PBEsol+DMFT predicts that PbCo2Fe (Fm-3m, no. 225) (on the lattice of FeCo2Ga) has a calculated electronic band gap of 0.00 eV.